First-principles data

r2SCAN meta-GGA run on MnPdNiGa (I-4m2), Si replacing Ga, doped with 20% silicon finished: unit cell dimension a = 3.917 angstrom, c-axis lattice parameter = 6.890 angstrom, average distance from the dopant site to its 12 nearest neighbors = 2.629 angstrom, relative change in volume per atom = -0.857 %
r2SCAN meta-GGA run on inverse Heusler Mn2CoGe, Ni replacing Ge, site fraction 1/8 (remark: doubtful) finished: ΔE_sub = -0.12 eV
HSE06 hybrid DFT run on NbVW2 (F-43m) finished: B0 = 259 GPa
r2SCAN meta-GGA run on AgSbS2 (Pnma), (100) surface, 6.2 Å film finished: surface energy per unit area = 0.39 J/m^2
HSE06 hybrid DFT run on LaNbO4 (I41/a), Ru substituting for Nb, 1 in 8 (remark: doubtful: it includes the strain energy of another functional's geometry) finished: ΔE_sub = 7.93 eV
HSE06 hybrid DFT run on Fe3Co2Ni3 (P4mm), (110)-oriented surface, 5.2 Å thin film finished: calculated band gap = 0.00 eV
GGA-PBEsol run on scheelite HfGeO4, Sr replacing Hf, site fraction 1/4 finished: cell spin magnetic moment = 2 Bohr magnetons, max. atomic spin moment ms = 0.217 Bohr magnetons
r2SCAN+SOC run on CaPdCuZn (R3m), La replacing Ca, site fraction 1/8 (remark: doubtful: it includes the strain energy of another functional's geometry) finished: ΔE_sub = -0.41 eV
HSE06 hybrid DFT run on PbSnPo2 (R-3m), (10-10)-oriented surface, 8.0 Å thin film finished: ionization potential = 4.80 eV
r2SCAN+rVV10 run on Zr5In3 (Fmmm), (110) surface, 10.2 Å film (remark: doubtful: it includes the strain energy of another functional's geometry) finished: surface energy per unit area = 1.63 J/m^2
r2SCAN meta-GGA run on Fe7InN2 (Fm-3m) finished: magnetic moment per atom = 1.76 μ_B/atom
BLYP run on Ca2TaIr4Ga3 (C222), Hg replacing Ga (4-fold site), site fraction 1/9 (remark: doubtful: it includes the strain energy of another functional's geometry) finished: ΔE_sub = 1.51 eV